First-principles data

With PBEsol, we obtain for SrMnAlIn2 (space group P4/mmm) (remark: not the ground state; doubtful) a N(E) within ~0.2 eV of EF of 0.349 states/eV per atom, a G_VRH of 28.85 GPa, an E_Hill of 75.71 GPa, an elastic constant C11 of 197.9 GPa, an elastic constant C12 of 4.53 GPa and an elastic constant C13 of 8.87 GPa. Calculations on Ba5SrLa2In8 (space group I4/mmm) (+1% biaxial strain in the (100) plane) with HSE03 yield a volume per atom of 36.8 A^3/atom. With SevenNet-l3i5 (machine-learned potential), we obtain for MoRu2Al6 (space group Fmmm) (+1% biaxial strain in the (001) plane, other dimensions held) a strain energy of 3.037 meV atom⁻¹ and an avg. in-plane stress (+ = tension) of 3.315 GPa. With BEEF-vdW, we obtain for ZrRuSi (space group Pnma) an enthalpy of formation of -0.91 eV per atom. Calculations on RuGaC (space group P21/m) with PBEsol yield a volume per atom of 12.3 A^3/atom. Calculations on InAl3S4 (space group P63mc) (+1% biaxial strain in the (0001) plane) with HSE06+D3 yield an out-of-plane strain ε⊥ for the (0001) orientation of -0.437 %. Calculations on FePtNi4 (space group C2/m) (+1.8% shear strain between [001] and [010]) with PBEsol yield a net magnetization of 0.94 μB/atom. With HSE06+D3, we obtain for tetrachlorogermane (space group C2/c) an average Cl-site bond length (first coordination sphere) of 2.111 Å. Calculations on Zr2Mo3WO16 (space group P1) (-1% biaxial strain in the (001) plane) with r2SCAN (remark: doubtful) yield a me* of 1.81 m₀. Calculations on Lu4CS3 (space group Cmmm) with r2SCAN yield a N(E) within ~0.2 eV of EF of 0.241 states/eV per atom. Calculations on HgCoC4N4Se4 (space group I-4) with PBEsol (remark: doubtful: it relaxed to a cell whose proportions differ from the given one's by over 8%) yield a hole effective mass mh* harmonically averaged over directions of 2.224 m₀ and a highest spin moment of any atom of 2.250 μ_B. With AM05, we obtain for Mg3HfTi2Pd6 (space group Cmmm) a N(E) within ~0.4 eV of EF of 0.855 states/eV per atom. With PBEsol, we obtain for Sc4TeSe5 (space group C2) (+3.6% uniaxial strain along [100]) a volume per atom of 24.8 A^3/atom. With TASK, we obtain for Mg2BeCd3Te6 (space group P3m1) a hole effective mass mh* harmonically averaged over directions of 0.415 m₀. Calculations on Fe4ZnGaN2 (space group P-6m2) with r2SCAN yield a net magnetization of 0.94 μB/atom. With r2SCAN, we obtain for MoCoNi2Si5 (space group Imm2) a volume per atom of 13.3 A^3/atom. With SCAN, we obtain for L12 Pt3Ag (space group Pm-3m) (-1% uniaxial strain along [110]) a Fermi-surface average of vF of 4.215 10⁵ m/s. With PBEsol, we obtain for TiPtIn (space group P-62m) a theoretical density of 11.44 g/cc, a nearest-neighbor distance averaged over all atoms of 2.726 Å, an a of 7.474 Å, a unit-cell parameter c of 3.220 Å and a mean Ti-site bond distance (CN = 11) of 2.933 Å. With optB88-vdW, we obtain for C20H16Br4FeS8Se8 (space group P-1) (-2.4% biaxial strain in the (010) plane) a N(E) within ~0.4 eV of EF of 0.123 states/eV per atom, a spin polarization near the Fermi level of -43.30 % and a highest spin moment of any atom of 3.560 μ_B. With r2SCAN, we obtain for epsilon-cobalt monosilicide (+2% uniaxial strain along [111], other dimensions held) a theoretical VBM–CBM gap of 0.00 eV. With SevenNet-l3i5+D3(BJ) (machine-learned potential), we obtain for C16H15 (space group P-1) (at 1 GPa) (remark: without LO-TO splitting) a top zone-centre optical mode of 3159 1/cm. With HSE06, we obtain for Ga4Al2As3Sb3 (space group P3m1) a theoretical Eg (direct) of 0.356 eV. Calculations on Mg2Y3Al (space group P-3m1) with mBEEF yield a volume per atom of 25.9 A^3/atom. With PET-MAD-S 1.6+D3(BJ) (machine-learned potential), we obtain for Hg3Bi2S2Cl8 (space group C2/m) (+1.6% biaxial strain in the (100) plane, other dimensions held) a strain energy of 2.669 meV atom⁻¹ and an avg. in-plane stress (+ = tension) of 0.962 GPa.